DFT results

| Formula | Space group | Case | Theory | Remark | Result |
|---|---|---|---|---|---|
| Sc₄AuZnGa₂ | R-3m, No. 166 | Cu substitutional on Zn (Cu_Zn), 1 in every 4 substituted | DFT (PBEsol) | - | average DOS within approximately ±0.4 eV of the Fermi level 0.728 states/eV per atom |
| Ti₃WMo₂B₄ | Amm2, No. 38 | neutral interstitial H atom (Hᵢ), cell size N_atoms = 30 | r2SCAN meta-GGA | - | largest host-atom relaxation distance 0.066 Å |
| Nb₁₁Mo | Cmmm, No. 65 | (0 1 0) surface plane, slab thickness = 13.8 Å | HSE06 hybrid DFT | doubtful: it includes the strain energy of another functional's geometry | surface energy σ 2.30 J/m2 |
| Ti₂Co₃Ge | P6₃/mmc, No. 194 | (10-10) surface plane, slab thickness = 12.5 Å | HSE06 hybrid DFT | - | average DOS within approximately ±0.2 eV of the Fermi level 0.557 states/eV per atom |
| GdFe₂B₂ | I4/mmm, No. 139 | (1 0 1) surface plane, slab thickness = 10.0 Å | DFT (PBEsol) | - | net magnetic moment μ 1.56 Bohr magnetons per atom |
| Y₃Fe₇Co₂ | C2/m, No. 12 | Ir substitutional on Co (Ir_Co), 1 in every 6 substituted | DFT (PBEsol) | - | a 8.582 Å; unit-cell parameter b 4.956 Å; c-axis length 8.616 Å; average distance from the impurity site to the 6 nearest atoms 2.499 Å; lattice volume change on a per-atom basis 0.785 % |
| Zr3Ti3Ge2P | P-62m | - | DFT-LDA | - | average DOS within approximately ±0.4 eV of the Fermi level 0.521 states/eV per atom |
| Fr4K2I3Cl3 | P-3m1 | - | SG4 | - | V/N 46.7 Å3/atom |
| Y3Cu2Al | P4/mmm | - | OFR2 | - | calculated energy gap 0.00 eV |
| Co2PtNi2Al5 | P4/mmm | (110) surface, 6.0 Å film | vdW-DF2 | - | E_vac − EF 5.02 eV |
| La₂MoO₆ | I4₁/acd, No. 142 | Fe substitutional on Mo (Fe_Mo), 1 in every 4 substituted | DFT (PBEsol) | - | net spin magnetisation per cell 2 Bohr magnetons; maximum atom-resolved spin moment 1.261 Bohr magnetons |
| IrCoNi₄Al₆ | Fmm2, No. 42 | Zn substitutional on Al (Zn_Al) (next to 6 Al, 2 Co, 2 Ir and 4 Ni), 1 in every 12 substituted | r2SCAN meta-GGA | - | a 5.686 Å; unit-cell parameter b 5.685 Å; c-axis length 17.83 Å; average distance from the impurity site to the 14 nearest atoms 2.683 Å; lattice volume change on a per-atom basis -0.033 % |
| YMoN₃ | P2₁/m, No. 11 | (0 1 0) surface plane, slab thickness = 5.4 Å | HISS | - | calculated energy gap 2.62 eV |
| 2H-YCuO₂ | - | (11-20) surface plane, slab thickness = 8.8 Å | r2SCAN meta-GGA | - | ionisation energy 3.77 eV |
| VSn | P6/mmm | - | PET-OMat-S (machine-learned potential) | - | formation energy from the elements -0.08 eV atom⁻¹ |
| Fr₂BiF₆ | P-3m1, No. 164 | (10-11) surface plane, slab thickness = 7.6 Å | r2SCAN meta-GGA | - | surface energy σ 0.16 J/m2 |
| CsEuS2 | R-3m | (11-20) surface, 4.1 Å film | PBEsol+SOC | - | surface energy σ 0.45 J/m2 |
| Mg₂ScSn₃ | - | (100) film, thickness ≈ 9 Å, indexed as {110} in the underlying tetragonal cell, Zn substituted for the outermost Mg | r2SCAN meta-GGA | - | average DOS within approximately ±0.2 eV of the Fermi level 0.529 states/eV per atom |
| MgIn2SnO6 | R3 | neutral Mg-on-Sn antisite, 40-atom cell | r2SCAN meta-GGA | - | average outward displacement of the defect's nearest neighbors 0.014 Å; largest host-atom relaxation distance 0.106 Å |
| CsMnBiCl₆ | P312, No. 149 | (11-20) surface plane, slab thickness = 13.7 Å | HSE06 hybrid DFT | - | net magnetic moment μ 0.56 Bohr magnetons per atom |
| 4H-ZnS | - | Sn substitutional on S (Sn_S) (site 1 of 2), 1 in every 16 substituted | DFT (PBEsol) | doubtful: the moment doesn't fit the electron count, so bands are partly filled on this k-mesh | net spin magnetisation per cell 0.625 Bohr magnetons; maximum atom-resolved spin moment 0.112 Bohr magnetons |
| WRh₅ | P-62m, No. 189 | (10-10) surface plane, slab thickness = 12.2 Å | DFT (PBEsol) | - | average DOS within approximately ±0.2 eV of the Fermi level 1.305 states/eV per atom |
| Sr₅Ag₃ | Fmmm, No. 69 | - | r2SCAN meta-GGA | - | a 11.92 Å; unit-cell parameter b 11.92 Å; c-axis length 16.14 Å |
| BaAuGe | P2₁3, No. 198 | Cd substitutional on Au (Cd_Au), 1 in every 8 substituted | r2SCAN meta-GGA | - | average DOS within approximately ±0.4 eV of the Fermi level 0.445 states/eV per atom |
| BaB₂GeO₆ | R-3, No. 148 | Ga substitutional on Ge (Ga_Ge), 1 in every 7 substituted | PET-OMat-S (machine-learned potential) | - | ΔE_sub 0.35 eV |
| Y2ZnSn | P-1 | In substituting for Sn, 1 in 8 | DFT (PBEsol) | - | ΔE_sub 0.86 eV |
| zircon ScVO₄ | - | (1 1 0) surface plane, slab thickness = 12.0 Å | HSE06 hybrid DFT | - | ionisation energy 8.81 eV |
| V5Mo4Rh | P4/mmm | - | r2SCAN+rVV10 | - | formation energy from the elements -0.18 eV atom⁻¹ |
| WMo₃S₆Te₂ | P3m1, No. 156 | Re substitutional on Mo (Re_Mo) (site 1 of 3), 1 in every 9 substituted | r2SCAN meta-GGA | doubtful: it includes the strain energy of another functional's geometry | ΔE_sub 1.78 eV |
| InSbSe₃ | - | Pb substitutional on In (Pb_In) in a sheet, 1 in every 4 substituted | HSE06 hybrid DFT | doubtful | E_vac − EF 5.63 eV |
| Ge₃Te₄ | - | (001) film, thickness of about 12 Å, with substitution of the outermost Te by Se | r2SCAN meta-GGA | doubtful | average DOS within approximately ±0.2 eV of the Fermi level 0.368 states/eV per atom |
| IrS₂O₈ | C2/m, No. 12 | N substitutional on O (N_O) (site 1 of 3), 1 in every 24 substituted | r2SCAN+D3(BJ) | - | a 9.535 Å; unit-cell parameter b 6.677 Å; c-axis length 4.600 Å; mean separation between the doped site and its nearest neighbour (NN) 1.571 Å; lattice volume change on a per-atom basis 0.332 % |